Task: estimate the r²SCAN result for the (011) face of Mo₄N₃ in Imm2.
Answer: adsorption energy of H by r2SCAN -1.24 eV, adsorption energy of OH by r2SCAN -1.831 eV and adsorption energy of H less that of OH by r2SCAN 0.59 eV

Task: estimate the r²SCAN result for the (001) face of Al₄CoFe₂ in C2/m.
Answer: adsorption energy of H by r2SCAN -0.77 eV, adsorption energy of NH2 by r2SCAN -1.26 eV and adsorption energy of H less that of NH2 by r2SCAN 0.50 eV

Task: estimate the r²SCAN result for Mo₅Ta₇ in P4/mmm (slab: large).
Answer: adsorption energy of H by r2SCAN -0.994 eV

Task: estimate the r²SCAN result for the (111) face of FeNi₇ in Fm3̄m.
Answer: adsorption energy of H by r2SCAN -0.61 eV, adsorption energy of S by r2SCAN -2.17 eV and adsorption energy of H less that of S by r2SCAN 1.56 eV